Crystal; Case; Theory; Remark; E_a relative to separately adsorbed reactants [eV]
the reaction MoOCl4* + B* → MoOCl3* + BCl* on Mo(110); -; rev-vdW-DF2; "this method missed its lab check; the barrier may be far too high, as the path may not begin at the reactant's lowest pose"; 0.74
conversion of adsorbed Pt(CH3)2 and adsorbed hydrogen into adsorbed Pt(CH3) and adsorbed CH4 on Pt(111); -; RPBE//rev-vdW-DF2; -; 0.84
reaction Rh(acac)(cod)* + O* → Rh(CH3C(O)CHC(CH2)O)(cod)* + OH* on Rh(211); acac: acetylacetonate, cod: 1,5-cyclooctadiene; RPBE//rev-vdW-DF2; -; 1.08
the reaction Ta(CH3)3Cl* + AlH(CH3)2Cl* → Ta(CH3)4Cl* + AlH(CH3)Cl* on Al-terminated Al3Ta(110); -; RPBE//rev-vdW-DF2; close to its periodic image, so may depend on the cell's size; 2.38
the reaction cyclo[CCHCH(O)CH2CH2CH]* + O* → cyclo[CCCH2CH2CH(O)CH]* + OH* on W(110); -; optB88-vdW//rev-vdW-DF2; the same calculation in rev-vdW-DF2 missed its lab check; 1.17
reaction Ru(C6H6)(chd)* + O* → Ru(cyclo[CCHCHCHCHCH])(chd)* + OH* on Ru(0001); chd: 1,3-cyclohexadiene; optB88-vdW//rev-vdW-DF2; the same calculation in rev-vdW-DF2 missed its lab check; 1.52
the reaction IrF* + H* → Ir* + HF* on Ir(111); -; RPBE//rev-vdW-DF2; "the saddle is only one stage's, and another may be higher; DFT didn't follow the whole path"; 1.61
elementary step ScCl3* + AlCl2* → AlCl3* + ScCl2* on Al/Sc-terminated Al3Sc(111); -; optB88-vdW//rev-vdW-DF2; "the same calculation in rev-vdW-DF2 missed its lab check; the barrier may be too low, as DFT didn't follow the whole path; the top lies below the separated reactants or products"; 0.60